DFT results

According to DFT (PBEsol), Ni2AsBr (space group P-4m2) has an atomic volume of 17.8 Å^3/atom. According to DFT (PBE), Ti₅Nb₂N₇ (space group C2/m) (ε_biax = +0.75% in the (010) plane) has a unit-cell parameter a of 10.18 Å, a cell length b of 3.020 Å, a unit-cell parameter c of 9.192 Å, a theoretical density of 6.180 g/cm^3, a mean nearest-neighbor separation of 2.128 Å and a shortest N nearest-neighbour distance of 2.109 Å. At the MACE-MPA-0 (machine-learned potential) level, GeSi₃O₈ (space group Immm) (under an applied pressure of 6 GPa) shows an atomic volume of 8.3 Å^3/atom. At the rev-vdW-DF2 level, Ag2AuAl (space group P3m1) (at 2.5 GPa) shows an average DOS within approximately ±0.2 eV of the Fermi level of 0.193 states/eV per atom. According to DFT (PBEsol), MgCuZnO₃ (space group Cm) (under an applied pressure of 8 GPa) has a magnetization M of 0.17 μB per atom. At the r2SCAN meta-GGA level, NbN (space group I4₁md) shows a theoretical density of 8.166 g/cm^3, a mean nearest-neighbor separation of 2.219 Å, a unit-cell parameter a of 2.905 Å, a unit-cell parameter c of 10.31 Å and an avg. NN distance at the N site (6 neighbors) of 2.234 Å. In the lab, NbN (cubic, Fm-3m) shows a density of 8.36 g/cm³ (theoretical density). According to DFT (PBE), Zr2NbN3 (space group I4/mmm) has an atomic volume of 11.7 Å^3/atom. At the r2SCAN meta-GGA level, InGaNAs (space group P3m1) shows an atomic volume of 19.0 Å^3/atom. At the DFT (PBEsol) level, MgZnSe₂ (space group R3m) (+1% [112̄0] uniaxial strain) shows a ΔE vs. the undeformed cell of 0.428 meV atom⁻¹ and a uniaxial tensile stress (negative in compression) of 0.564 GPa. According to DFT-LDA, TiSiC₂ (space group P3m1) (under an applied pressure of 9 GPa) has an electron band mass of 0.87 m_e. At the PET-OMat-S (machine-learned potential) level, In₄PAs₂Sb (space group R3m) (remark: without LO-TO splitting) shows a maximum zone-center phonon frequency (no LO-TO splitting) of 288 cm^-1. At the DFT (PBEsol) level, ScHfH₄ (space group R3̄m) shows an average DOS within approximately ±0.2 eV of the Fermi level of 0.214 states/eV per atom. According to DFT-LDA, LaAgOS (space group P3m1) has a formation energy per atom of -1.91 eV/atom. According to PET-OMat-S (machine-learned potential), HfZrSe₄ (space group Pc) (biaxially strained by +2% in the (010) plane, cell otherwise fixed) has a ΔE vs. the undeformed cell of 9.577 meV atom⁻¹ and a half-trace of the in-plane stress tensor (compression negative) of 3.134 GPa. According to r2SCAN meta-GGA, CoCu2Al (space group P4mm) has an average DOS within approximately ±0.2 eV of the Fermi level of 0.485 states/eV per atom, an avg. Fermi velocity vF of 4.513 10⁵ m/s, a spin polarisation near the Fermi level of -25.13 % and a largest local spin magnetic moment μ_spin of 0.971 μ_B. At the PET-OMAD-S (machine-learned potential) level, HfZr2TiSi4 (space group Pm) (-1% biaxial strain in the (001) plane) shows an atomic volume of 16.2 Å^3/atom.